Calculated properties

## rhombohedral AgBiSe2 (R-3m), (10-14) surface, ending in AgBiSe2 over AgBiSe2
r²SCAN results
calculated energy gap at the surface: 0.49 eV

## α-ZnP2O6, interchange of one O atom and one P atom, charge: 0
r²SCAN results
remark: ends as another defect, in which an exchanged atom lies far from the site that it was given
site-exchange energy for two neighboring atoms: 10.82 eV

## hexagonal Hf5Ge3(0001) surface (#193), outermost layer a half layer of Hf, subsurface Hf3Ge3
r²SCAN results
tensile surface stress τ averaged over in-plane directions: 2.2 N/m

## anatase TiO2, Ti-site vacancy neighboring a H interstitial defect (V(Ti)–H(i))
HSE06 results
spin magnetic moment in the -3 charge state: 0 Bohr magnetons